bixbyite In2O3 [Ia-3], Li on In's site, charge -1, spin 1/2, on the In site with 6 O at a mean 2.19 Å, about C1 symmetry, nucleus: O with 3 In at 2.17 to 2.28 Å, with the most spin by PBEsol on HSE06 geometries (remark: this charge is never the stable one) => isotropic hyperfine interaction with the oxygen-17 nucleus -23.3 MHz, b(¹⁷O) in A∥ = a + 2b -86.1 MHz, electric quadrupole interaction constant eQV_zz/h of O-17 -7.08 MHz, atomic spin population (Voronoi partitioning) 0.588 electrons
alpha-quartz O$_{2}$Si [P3$_{2}$21], $\mathrm{F_{i}}$-$\mathrm{P_{Si}}$, charge +1, spin 1/2, about C1 symmetry, nucleus: O with 2 Si at 1.60 to 1.63 Å, 2.41 Å from the atom with the most spin by DD-PBE0 on HSE06 geometries (remark: HSE06, which gave the structure, may spread the hole too far) => isotropic hyperfine interaction with the oxygen-17 nucleus -5.17 MHz, b(¹⁷O) in A∥ = a + 2b -2.27 MHz, electric quadrupole interaction constant eQV_zz/h of O-17 -5.40 MHz, atomic spin population (Voronoi partitioning) 0.009 electrons
m-HfO$_{2}$, $\mathrm{Vac_{O}}$-$\mathrm{Al_{Hf}}$, charge +2, spin 1/2, on the O site with 3 Hf at a mean 2.08 Å, about C1 symmetry, nucleus: O with 1 Al at 1.86 Å and 1 Hf at 2.13 Å, with the most spin by DD-PBE0 on HSE06 geometries => isotropic hyperfine interaction with the oxygen-17 nucleus -50.1 MHz, b(¹⁷O) in A∥ = a + 2b -122 MHz, electric quadrupole interaction constant eQV_zz/h of O-17 -12.3 MHz, atomic spin population (Voronoi partitioning) 0.796 electrons
corundum (Al$_{2}$O$_{3}$), $\mathrm{Vac_{Al}}$-$\mathrm{C_{Al}}$, charge -1, spin 1/2, about C1 symmetry, nucleus: O with 3 Al at 1.87 to 1.94 Å, with the most spin by HSE06 => isotropic hyperfine interaction with the oxygen-17 nucleus -52.1 MHz, b(¹⁷O) in A∥ = a + 2b -122 MHz, electric quadrupole interaction constant eQV_zz/h of O-17 -13.1 MHz, EFG asymmetry parameter η 0.20, atomic spin population (Voronoi partitioning) 0.783 electrons, s-projected spin magnetization within the atom's PAW sphere 0.012 electrons
monoclinic O$_{2}$Zr [P2$_{1}$/c], point defect $\mathrm{As_{Zr}}$, charge -2, spin 1/2, about C1 symmetry, nucleus: O with 3 Zr at 2.05 to 2.16 Å, 2.91 Å from the atom with the most spin by r2SCAN on HSE06 geometries (remark: this charge is never the stable one; in a test radical the isotropic part was over 25% off the all-electron value) => isotropic hyperfine interaction with the oxygen-17 nucleus -11.7 MHz, b(¹⁷O) in A∥ = a + 2b -1.11 MHz
anatase (O$_{2}$Ti), point defect $\mathrm{Fe_{Ti}}$, charge +2, spin 2, about Cs symmetry, nucleus: O with 3 Ti at 1.91 to 2.00 Å, 4.28 Å from the atom with the most spin, mean of 2 alike by r2SCAN on HSE06 geometries (remark: a lower, rearranged state exists; in a test radical the isotropic part was over 25% off the all-electron value) => isotropic hyperfine interaction with the oxygen-17 nucleus -2.08 MHz, b(¹⁷O) in A∥ = a + 2b -1.62 MHz
monoclinic GaInO$_{4}$Zn [P2/m], point defect $\mathrm{Se_{O}}$, Ga and Zn ordered in rows, charge +3, spin 1/2, on the O site with 1 Ga and 3 In at a mean 2.15 Å, about C1 symmetry, nucleus: O with 1 Se at 1.84 Å, 1 Ga at 1.93 Å and 1 Zn at 2.11 Å, 1.84 Å from the atom with the most spin by HSE06 (remark: this charge is never the stable one) => isotropic hyperfine interaction with the oxygen-17 nucleus -2.84 MHz, b(¹⁷O) in A∥ = a + 2b -7.70 MHz, electric quadrupole interaction constant eQV_zz/h of O-17 -7.39 MHz, EFG asymmetry parameter η 0.65, atomic spin population (Voronoi partitioning) 0.036 electrons, s-projected spin magnetization within the atom's PAW sphere 0.001 electrons
cubic O$_{3}$Y$_{2}$ [Ia$\bar{3}$], point defect $\mathrm{O_{i}}$, charge +1, spin 1/2, about C1 symmetry, nucleus: O with 4 Y at 2.22 to 2.33 Å, 2.94 Å from the atom with the most spin by PBEsol on HSE06 geometries => isotropic hyperfine interaction with the oxygen-17 nucleus -3.18 MHz, b(¹⁷O) in A∥ = a + 2b -5.30 MHz, electric quadrupole interaction constant eQV_zz/h of O-17 -0.98 MHz, atomic spin population (Voronoi partitioning) 0.033 electrons
OZn, $\mathrm{N_{O}}$-$\mathrm{Cu_{Zn}}$, charge 0, spin 1, about C1 symmetry, nucleus: O with 4 Zn at 1.96 to 1.99 Å, 3.72 Å from the atom with the most spin by HSE06 => isotropic hyperfine interaction with the oxygen-17 nucleus -3.05 MHz, b(¹⁷O) in A∥ = a + 2b -2.71 MHz, electric quadrupole interaction constant eQV_zz/h of O-17 -0.66 MHz, EFG asymmetry parameter η 0.33, atomic spin population (Voronoi partitioning) 0.028 electrons, s-projected spin magnetization within the atom's PAW sphere 0.001 electrons
MgO [Fm-3m], vacancy of Mg next to a vacancy of O, charge +1, spin 1/2, about C4v symmetry, nucleus: O with 6 Mg at 2.08 to 2.14 Å, 2.95 Å from the atom with the most spin, mean of 4 alike by HSE06 => isotropic hyperfine interaction with the oxygen-17 nucleus -2.25 MHz, b(¹⁷O) in A∥ = a + 2b -5.00 MHz, electric quadrupole interaction constant eQV_zz/h of O-17 -0.75 MHz, EFG asymmetry parameter η 0.60, atomic spin population (Voronoi partitioning) 0.027 electrons, s-projected spin magnetization within the atom's PAW sphere 0.001 electrons